First-principles data

Compound, Space group, Case, Method, Remark, Surface formation energy [J m-2]
Ti4FeNi, No. 65, "(100) surface plane, 8.4 Å film", HISS, doubtful: it includes the strain energy of another functional's geometry, 2.24